Formula; Symmetry; System; Method; Ionization energy [eV]
CdHgS2; Pna21; (100) surface, 14.3 Å film; r2SCAN meta-GGA; 5.96